Calculated properties

With RPBE, we obtain for HgSiCS [P3m1] (remark: doubtful: the gap is so narrow that the bands may be inverted) a hole eff. mass (directional harmonic avg.) of 0.177 mₑ. Calculations on SnReS2Se2 [P3m1] with DFT (r2SCAN) yield an average DOS within approximately ±0.4 eV of the Fermi level of 0.371 states/eV per atom. Calculations on diamond cubic Pb with DFT (r2SCAN) yield an average DOS within approximately ±0.2 eV of the Fermi level of 0.246 states/eV per atom and a mean magnitude of the group velocity on the Fermi surface of 8.825 10⁵ m/s. Calculations on Ni5Pt3Si4 [P3m1] (biaxially strained by +1.5% in the (10-10) plane) with DFT (PBEsol) yield a c-axis length of 11.33 angstrom, a calculated density of 11.00 g/cc, a mean distance to the closest neighbouring atom of 2.326 angstrom, a shortest Si–X distance (X in the first shell) of 2.242 angstrom, a distance from Si to its farthest first-shell neighbor of 3.033 angstrom and a strain along the (10-10) plane normal of -1.511 %. With DFT (PBEsol), we obtain for TiHfBa3O7 [I4mm] a formation energy per atom of -3.2 eV atom⁻¹. With PET-OMAD-S (machine-learned potential), we obtain for Hf3CN2 [P2/m] a lowest Γ-point phonon frequency excluding acoustic modes (imaginary reported as negative) of 108.8 cm-1. Calculations on CrMoW2C4 [Cm] with DFT (PBEsol) yield a formation energy per atom of -0.2 eV atom⁻¹. With GFN1-xTB (tight binding), we obtain for NiCo2Si6 [P-3m1] (biaxially strained by -3.6% in the (0001) plane, cell otherwise fixed) a lowest Γ-point phonon frequency excluding acoustic modes (imaginary reported as negative) of 73.36 cm-1. Calculations on LuAgZnP2 [P3m1] (+1% uniaxial strain along [0001]) with HSE06@PBE yield a theoretical electronic band gap of 1.1 eV. With DFT (PBEsol), we obtain for SnBaS2 [R-3m] (remark: doubtful) a hole eff. mass (directional harmonic avg.) of 0.558 mₑ. With DFT (LDA), we obtain for Al2GaInN4 [P-42m] (biaxially strained by +4.5% in the (100) plane, cell otherwise fixed) a hole eff. mass (directional harmonic avg.) of 0.410 mₑ, a total energy per atom referenced to zero strain of 54.48 meV per atom and an average in-plane stress (tensile positive) of 15.50 GPa. Calculations on AlGa3As4 [Cm] with GFN1-xTB (tight binding) yield an atomic volume of 23 Å³ per atom.